Simulation summary

* MgCN2 (space group P6_3/mmc), Sb incorporated on the Mg sublattice, 1 in 18: DFT-LDA net spin moment of the cell 0.999 μB, largest spin moment on one atom 0.517 μB
* L21 ZrNi2Sn, (1 1 0) face, 6.6 Å film: BEEF-vdW surface energy 1.5 J/m2
* ordered Ta1.5Nb0.5Ga (space group Amm2): N12 density of states within about 0.4 eV of the Fermi level 0.826 states/eV per atom, energy of mixing from Nb2Ga and Ta2Ga in the I4/mmm structure 0.536 meV/atom
* Sc2PBi (space group R-3m): DFT (PBEsol) density of states within about 0.2 eV of the Fermi level 0.568 states/eV per atom, mean Fermi velocity 3.854 10⁵ m/s, shear modulus (Hill average) 25.68 GPa, Young's modulus (Hill average) 69.74 GPa, elastic constant C11 105.3 GPa, elastic constant C12 65.04 GPa
* Ba3V4O13 (space group C2/c), Br incorporated on the O sublattice (site 1 of 7), 1 in 26: r2SCAN meta-GGA net spin moment of the cell 1 μB, largest spin moment on one atom 0.354 μB
* Ca5In2 (space group C2/c): DFT (PBEsol) density of states within about 0.4 eV of the Fermi level 0.680 states/eV per atom
* ZrNb2P (space group Cmcm), neutral Zr-on-Nb antisite, 24-atom cell, from the pure elements: optB88-vdW (remark: doubtful: it includes the strain energy of another functional's geometry) defect formation energy 0.1 eV
* Mg3WO6 (space group R-3): optPBE-vdW (remark: doubtful: it includes the strain energy of another functional's geometry) energy of formation -2.8 eV/atom
* Pt4SSe4Te3 (space group Cm), neutral Se vacancy (site 4 of 4), 24-atom cell: HSE06 hybrid DFT density of states within about 0.4 eV of the Fermi level 0.228 states/eV per atom
* Zr4Zn3Al (space group P4/mmm): SevenNet-l3i5 (machine-learned potential) elastic constant C44 57.61 GPa, Poisson's ratio (Hill average) 0.374, longitudinal speed of sound in a polycrystal 4.705 km/s, transverse speed of sound in a polycrystal 2.108 km/s, elastic Debye temperature 266.3 K
* TaPt2S3Se3 (space group P3m1), neutral antisite S on the Se sublattice (site 2 of 3), 36-atom cell, from the pure elements: optB88-vdW (remark: doubtful: it includes the strain energy of another functional's geometry) defect formation energy -0.8 eV
* Cs3KAu2P2 (space group Pm), neutral Au vacancy, 32-atom cell: TASK net spin moment of the cell 0.907 μB, largest spin moment on one atom 0.099 μB
* TiMn2Sb (space group Fm-3m), neutral missing Mn atom, 32-atom cell, from the pure elements: r²SCAN+rVV10 (remark: doubtful) defect formation energy 0.2 eV
* BaIr2Sn2 (space group P4/nmm), (100) surface, 4.5 Å film: HSE06 hybrid DFT density of states within about 0.2 eV of the Fermi level 0.387 states/eV per atom
* Zr4AlC2Sb (space group P-6m2): PET-MAD-S 1.6 (machine-learned potential) lowest optical phonon at the zone centre (negative if imaginary) 72.50 cm⁻¹
* ordered Ga0.6Al0.4P0.8Sb0.2 (space group Cm), (0 1 0) face, 7.9 Å film: HSE06 hybrid DFT calculated smallest direct gap 1.998 eV
* Co17Sb (space group C2/m), middle pair: r2SCAN meta-GGA shortest distance between the two Sb atoms 3.601 Å
* ordered Sr0.5Ca0.5AuSn (space group P-3m1), (11-20) face, 7.2 Å film: HSE12s calculated band gap 0.0 eV
* FeRhNi2 (space group I4/mmm), (100) surface, 3.6 Å film: DFT (PBEsol) density of states within about 0.2 eV of the Fermi level 1.322 states/eV per atom, spin polarisation near the Fermi level -45.64 %, largest spin moment on one atom 3.102 μB
* Hf2VPtSe6Te2 (space group Pm): mTASK density of states within about 0.4 eV of the Fermi level 0.289 states/eV per atom, spin polarisation near the Fermi level 45.35 %, largest spin moment on one atom 2.052 μB
* TaAuZn2 (space group Cmmm): r²SCAN+rVV10 volume 15 Å³/atom
* Sr2CuSi (space group R3m): PET-OMAD-S (machine-learned potential) volume 30 Å³/atom
* Ta4GaTe2Se2S4 (space group Imm2): PET-MAD-S 1.6 (machine-learned potential) bulk modulus 58 GPa
* Ir3Si (space group I4/mcm), Bi incorporated on the Si sublattice, 1 in 8: DFT-LDA (remark: doubtful: it includes the strain energy of another functional's geometry) substitution energy 4.1 eV
* Lu4Rh7Ge6 (space group Im-3m), neutral Lu interstitial, 34-atom cell: r²SCAN+SOC density of states within about 0.4 eV of the Fermi level 0.334 states/eV per atom
* BaCuSi2P3 (space group P2_1/m), Na incorporated on the Ba sublattice, 1 in 6: HSE06 hybrid DFT calculated widest gap near the Fermi level 1.009 eV, calculated gap between filled and empty levels 0.000 eV
* LiZrPdAl (space group F-43m), Y incorporated on the Zr sublattice, 1 in 8: DFT (PBEsol) calculated widest gap near the Fermi level 0.811 eV, calculated gap between filled and empty levels 0.000 eV
* La3Al2O7 (space group I4/mmm), Pb incorporated on the Al sublattice, 1 in 8: HSE06 hybrid DFT density of states within about 0.4 eV of the Fermi level 0.058 states/eV per atom
* ordered PbTe0.5Se0.5 (space group Pmmm): PET-OMat-S (machine-learned potential) volume 33 Å³/atom
* LaNiSb (space group P6_3/mmc), (11-20) face, 10.9 Å film: HSEsol calculated band gap 0.0 eV
* CoNi4Cu3 (space group P2/m), neutral Ni vacancy (next to 4 Co, 2 Cu and 6 Ni), 32-atom cell, from the pure elements: HSE06 hybrid DFT (remark: doubtful: it includes the strain energy of another functional's geometry) defect formation energy 0.3 eV
* Co4Pd (space group R-3m), (10-11) face, 8.8 Å film: optPBE-vdW net moment 1.4 μB/atom